DFT results

Calculations on Cd₆SSe₄Te (space group P3m1) with Stillinger-Weber (force field) yield an elastic constant C44 of 27.55 GPa, a Poisson's ratio (Hill average) of 0.262, a longitudinal speed of sound in a polycrystal of 4.007 km/s, a transverse speed of sound in a polycrystal of 2.276 km/s and an elastic Debye temperature of 247.6 K.

With PBEsol, we obtain for IrMgPtSc (space group P4mm) a bulk modulus of 155 GPa.

With r²SCAN+D3(BJ)-ATM, we obtain for Ca₂O₃S₃ (space group C2) (remark: doubtful) a mean electronic relative permittivity of 5.585 and a long-wavelength refractive index (mean over directions) of 2.363.

Calculations on GeH₄ (monogermane) (space group C2/c) (at 8 gigapascals) with r²SCAN+rVV10 yield a lowest optical phonon at the zone centre (negative if imaginary) of 71.82 cm⁻¹.

Calculations on NbPdPtRu (space group Pmmm) with RPA@r²SCAN yield an energy of formation of -0.4 eV/atom.

Calculations on CdHg3SSeTe2 (space group Cm) with PBEsol yield a transverse speed of sound in a polycrystal of 1.319 km/s and an elastic Debye temperature of 141.8 K.

With HSE06, we obtain for GeMoO₂ (space group C2/m) ((010)-plane biaxial strain: -3%) a density of states within about 0.2 eV of the Fermi level of 0.273 states/eV per atom, a mean Fermi velocity of 6.916 10⁵ m/s, an energy relative to the unstrained cell of 21.12 meV/atom and a mean in-plane stress, positive in tension of -9.821 GPa.

Calculations on BiCsHY (space group P3m1) with LDA yield a volume of 35 Å³/atom.

Calculations on Br₂Cl₄Cs₂Ge (space group I4/mmm) with PET-MAD-S 1.6 (machine-learned potential) yield a lowest optical phonon at the zone centre (negative if imaginary) of 46.33 cm⁻¹.

Calculations on Bi6WO12 (space group R-3) (+1.5% shear strain between [1-100] and [11-20]) with PBEsol yield an energy relative to the unstrained cell of 0.330 meV/atom and a shear stress of 0.466 GPa.

Calculations on Cl₆IrK₂Li (space group I4/m) with HSE12s yield a calculated smallest direct gap of 3.599 eV, a hole mass (harmonic mean over directions) of 2.689 m_e, a shear modulus (Hill average) of 9.70 GPa, a Young's modulus (Hill average) of 25.87 GPa, an elastic constant C11 of 46.05 GPa and an elastic constant C12 of 14.98 GPa.

Calculations on CLiSc (space group F4̄3m) with mTASK yield a mean electron mass of 0.85 m_e.